crystal, symmetry, system, method, remark, result
In7Sn3, P6_3mc, "In-site Pb (Pb_In) (6-fold site), on 1 of 28 sublattice sites", HSEsol, -, electronic density of states near the Fermi level (within about 0.4 eV) 0.447 states/eV per atom
TaNb4C5, R-3m, "neutral Nb vacancy (V_Nb) (site 2 of 2), 40-atom supercell", PBEsol, -, electronic density of states near the Fermi level (within about 0.4 eV) 0.326 states/eV per atom
Y4O, Pm-3m, "neutral Y vacancy (12-fold site), 35-atom cell", TM, -, electronic density of states near the Fermi level (within about 0.4 eV) 1.177 states/eV per atom
LaIr3Pt2, P6/mmm, "La-site Ba (Ba_La), on 1 of 6 sublattice sites", PBEsol, -, electronic density of states near the Fermi level (within about 0.4 eV) 0.863 states/eV per atom
BaPd2P, I4_1/amd, "Pd-site Zn (Zn_Pd), on 1 of 16 sublattice sites", r2SCAN, -, electronic density of states near the Fermi level (within about 0.4 eV) 0.278 states/eV per atom
Ba2IrZnN, P4/mmm, "Cu substituting for Zn, 25% Cu", HSE06, -, electronic density of states near the Fermi level (within about 0.4 eV) 0.393 states/eV per atom
Co2AlGe, Fm-3m, "neutral Al-on-Co antisite (Al_Co), 32-atom supercell", BEEF-vdW, -, electronic density of states near the Fermi level (within about 0.4 eV) 0.447 states/eV per atom; electron spin polarization in an energy window around E_F 3.05 %; highest spin moment of any atom 0.704 μB
V7Rh, Im-3m, "Rh-site Cu (Cu_Rh), on 1 of 4 sublattice sites", HSE06, -, electronic density of states near the Fermi level (within about 0.4 eV) 0.964 states/eV per atom
Zr3Ta2AlC2, P3m1, -, TM, -, electronic density of states near the Fermi level (within about 0.4 eV) 0.635 states/eV per atom
TaNi6Ga, P4/mmm, -, r2SCAN+SOC, "doubtful: the average over energy may be far from the value at the Fermi level itself, and can even change the other way", electronic density of states near the Fermi level (within about 0.4 eV) 0.435 states/eV per atom
V2WFe, Fm-3m, "vanadium-site Mn (Mn_V), on 1 of 16 sublattice sites", rev-vdW-DF2, -, electronic density of states near the Fermi level (within about 0.4 eV) 0.902 states/eV per atom; electron spin polarization in an energy window around E_F 15.58 %
Ga3Al2N4P, Cm, "Ga-site Ge (Ge_Ga) (next to 4 N), on 1 of 9 sublattice sites", PBEsol, -, electronic density of states near the Fermi level (within about 0.4 eV) 0.144 states/eV per atom
Au8CuGe2, C2/m, "neutral N interstitial (N_i), 33-atom supercell", PBEsol, -, electronic density of states near the Fermi level (within about 0.4 eV) 0.308 states/eV per atom
Ta4AgAu, P1, -, HSE12s, -, electronic density of states near the Fermi level (within about 0.4 eV) 0.661 states/eV per atom
UCo3, R-3m, -, HSE06, -, electronic density of states near the Fermi level (within about 0.4 eV) 0.724 states/eV per atom
Ca3Zn4, C2/m, "Zn-site Li (Li_Zn) (8-fold site), on 1 of 20 sublattice sites", PBEsol, -, electronic density of states near the Fermi level (within about 0.4 eV) 0.690 states/eV per atom
Nb3AsSe3, P6_3/m, -, SG4, -, electronic density of states near the Fermi level (within about 0.4 eV) 0.454 states/eV per atom
TiMo2RuN4, P-3m1, "N-site O (O_N) (next to 3 Mo and 3 Ti), on 1 of 16 sublattice sites", PBEsol, "doubtful: the cells may differ in a second way, such as a distortion that only some of them made, so their differences needn't come from the stated change", electronic density of states near the Fermi level (within about 0.4 eV) 0.604 states/eV per atom
LaRh2GaGe, I4mm, "neutral La vacancy, 25-atom cell", r2SCAN+SOC, -, electronic density of states near the Fermi level (within about 0.4 eV) 0.444 states/eV per atom
Hf3ZrAl2, P-3m1, -, LDA, -, electronic density of states near the Fermi level (within about 0.4 eV) 0.858 states/eV per atom; energy relative to the composition-weighted average of Zr2Al and Hf2Al in their P63/mmc forms 4.147 meV/atom
In3GaTe3S, P1, -, PBEsol, -, electronic density of states near the Fermi level (within about 0.4 eV) 0.399 states/eV per atom
Hf5Sn3, P6_3/mcm, "Hf-site Nb (Nb_Hf) (8-fold site), on 1 of 20 sublattice sites", r2SCAN, -, electronic density of states near the Fermi level (within about 0.4 eV) 0.553 states/eV per atom
Ta4MoS10, R3m, "Ta-site vanadium (site 4 of 4), with 25% vanadium", r2SCAN+D3(BJ), -, electronic density of states near the Fermi level (within about 0.4 eV) 0.344 states/eV per atom; electron spin polarization in an energy window around E_F -22.30 %; total spin moment per cell 2.81 μB; highest spin moment of any atom 1.049 μB
Sr2Pt3ZnGe4, P-4m2, "Pt-site Co (Co_Pt) (4-fold site), with 16.7% cobalt", PBEsol, -, electronic density of states near the Fermi level (within about 0.4 eV) 0.509 states/eV per atom
Nb3Co, Pm-3n, "Ir substituting for Co, 1 in 8", LDA, -, electronic density of states near the Fermi level (within about 0.4 eV) 1.044 states/eV per atom
La2Pd3AuAs4, P-4m2, "neutral As vacancy (site 3 of 3), 30-atom cell", optPBE-vdW, -, electronic density of states near the Fermi level (within about 0.4 eV) 0.418 states/eV per atom
BaPd3Ga2, P6/mmm, "Al substituting for Ga, 1 in 12", OFR2, -, electronic density of states near the Fermi level (within about 0.4 eV) 0.334 states/eV per atom
La6Ir2CoAu, R3, "Li substituting for Au, 1 in 4", optB88-vdW, -, electronic density of states near the Fermi level (within about 0.4 eV) 0.834 states/eV per atom
NbVW2O10, C2, -, PBEsol, -, electronic density of states near the Fermi level (within about 0.4 eV) 0.268 states/eV per atom; electron spin polarization in an energy window around E_F 47.65 %; highest spin moment of any atom 1.074 μB
YZrPSe, R3m, "neutral Y vacancy, 28-atom cell", r2SCAN, -, electronic density of states near the Fermi level (within about 0.4 eV) 0.360 states/eV per atom
VHfNbC3, P3m1, "neutral Hf vacancy (Vac_Hf), 24-atom supercell", r2SCAN+SOC, -, electronic density of states near the Fermi level (within about 0.4 eV) 0.339 states/eV per atom
La2IrO5, I-4, "O-site N (N_O) (next to 1 Ir), on 1 of 20 sublattice sites", PBEsol, -, electronic density of states near the Fermi level (within about 0.4 eV) 0.418 states/eV per atom; electron spin polarization in an energy window around E_F 0.22 %; total spin moment per cell 1.116 μB; highest spin moment of any atom 0.591 μB